First-principles data

According to transition-state theory on rev-vdW-DF2//r2SCAN+rVV10, Mo(CO)6 adsorbed on a full inhibitor layer of methanesulfonic acid (bound by MeSO3H + OH* → CH3SO3* + H2O; 3.4 per nm²) on amorphous SiO2 surface with an OH density of 4.1 nm⁻² (lateral cell area 1.45 nm², under 10 Pa of gas) (remark: not checked against measurements; one patch of a glass that a learned potential made; the slab has a lower form; with estimated vibrations) has a lg θ_eq for molecular adsorption at 250 °C, with no reactions considered of -8.7.